Calculated properties

compound & system & method & remark & intensity-weighted average harmonic wavenumber [cm⁻¹] \\
\hline
bare Mo(110) surface & band of the antisymmetric C-H stretch of CH3 bonded to Al (2 modes per cell) at the reacting site after the step AlHMe2 → AlMe2* + H*, A_cell = 1.1 nm² & rev-vdW-DF2 & such values missed their lab check in r2SCAN+rVV10; the product may have lower forms & 3014 \\